Compound & Case & Functional & Remark & Fermi-referenced Br 3d5/2 XPS binding energy calibrated to a single measured peak [eV] \\
\hline
bare Ru(0001) surface & Br atom (bonded to 3 Ru of the surface; one of 2 alike) of reacted Br2 (split into 2 × Br (on Ru)), coverage 0.99 per nm² & r²SCAN ΔSCF on r²SCAN+rVV10 geometries & other products may be lower & 69.28 \\
bare Cu(111) surface & Br atom (in Br2Sn; bonded to Sn, and to 3 Cu of the surface; one of 2 alike) of reacted SnBr4 (split into Br2Sn (on Cu) and 2 × Br (on Cu)), coverage 1.14 per nm² & r²SCAN ΔSCF on r²SCAN+rVV10 geometries & its lab check passed, but had no case like this; other products may be lower & 68.91 \\